Computed values

| Formula | System | Theory | Remark | EB^F(Hf 4f, solid) − EB^V(Hf 4f, HfF4 gas) [eV] |
|---|---|---|---|---|
| monoclinic HfO2(010) slab contacted on both sides by TiN(001), with a surplus of 3.7 O atoms nm⁻² | Hf atom (bonded to 5 O at 1.97 to 2.29 Å and 1 F at 2.10 Å; bonded to the added F; 3.0 Å into the monoclinic HfO2(010) from the electrode's outer plane) at interstitial F (2.6 Å into the monoclinic HfO2(010) from the electrode's outer plane) in a stack | r²SCAN ΔSCF | atoms' shifts narrowly missed their lab check; one small model of the interface; includes a wider rearrangement of the stack; the oxide's binding energies are probably too high | -8.37 |